DFT results

- monoclinic BaPd$_{2}$As$_{2}$ (No. 12), at 3 GPa: hybrid DFT (HSE06) (remark: doubtful: it includes the strain energy of another functional's geometry) enthalpy relative to the I4/mmm structure -34.26 meV/atom
- tetragonal KrF$_{2}$ (No. 136), at 4 GPa: rVV10 enthalpy relative to the I4/mmm structure 47.23 meV/atom
- cubic InS (No. 225), at 1.5 GPa: RPA@r2SCAN enthalpy relative to the I4/mmm structure 134.2 meV/atom
- HgI (P63mc), at 0.5 GPa: MACE-MPA-0 (machine-learned potential) (remark: doubtful: it includes the strain energy of another functional's geometry) enthalpy relative to the I4/mmm structure 235.3 meV/atom